Simulation summary

[CoCl6]³⁻(aq) (octahedrally coordinated, singlet spin state) was studied in ωB97M-V/SMD//B3LYP-D4 with no outer waters (remark: a closed shell was kept, though an open one is lower), where its cobalt–chlorine Wiberg bond order (WBO) equals 0.42.